ordered In0.75Ga0.25As0.25P0.25Sb0.5 in Cm, -0.5% (001) biaxial strain by PET-OMAD-S (machine-learned potential) → lowest q = 0 optical phonon frequency ν_opt (minus sign if imaginary) 34.70 cm⁻¹
Sn2P2Te5 in P-3m1 by r2SCAN+rVV10 → lowest q = 0 optical phonon frequency ν_opt (minus sign if imaginary) -101.8 cm⁻¹
Ca2NiPtGa in Imm2 by HSE06 → lowest q = 0 optical phonon frequency ν_opt (minus sign if imaginary) 103.2 cm⁻¹
WNb6Pd in I4/mmm by PBEsol → lowest q = 0 optical phonon frequency ν_opt (minus sign if imaginary) 116.8 cm⁻¹, phonon contribution to the basal-plane electrical resistivity at room temperature 18.28 micro-ohm cm, phonon contribution to the c-axis resistivity at room temperature 29.06 micro-ohm cm, dimensionless electron–phonon coupling λel-ph 0.438, electronic MFP λe (T = 300 K) 5.842 nm